| Formula | Symmetry | Theory | Energy of mixing ΔE_mix (reference states: TiTe2 and TiSe2, both in space group P-3m1) [meV/atom] |
|---|---|---|---|
| Ti3TeSe5 | P31m | RPA@r²SCAN | 7.862 |